{"compound": "monoclinic HfO2", "system": "N in an interstitial position (N_i), N↑ − N↓ equivalent to 1 μB at q = +2 and 0 μB at q = +1", "method": "DD-r2SCAN", "remark": "the host also self-traps holes; from an extrapolated curve; such barriers missed their lab check, and real ones can be far lower", "classical capture barrier from the configuration-coordinate curves (hole capture at charge +1) [eV]": 0.07}